| formula | case | theory | remark | intensity-weighted ⟨ν̃_harm⟩ [1/cm] |
|---|---|---|---|---|
| hydroxylated (101) face of α-cristobalite SiO2 with 4.9 OH nm⁻² present as single silanols | band of the Si-O stretch of OH bonded to Si (mixed with the motion of the slab's own bonds; bend of OH bonded to Si; 5 modes per cell) at the reacting site before the step O-Ru(C5H5)(CO)2* + H2O → O-Ru(OH)(CO)2* + CpH (earlier: RuCpEt(CO)2 binds at O-H and loses Et as C2H6), supercell cross-section 1.6 nm² | DFT-PBEsol | such values missed their lab check in r2SCAN+rVV10 | 895 |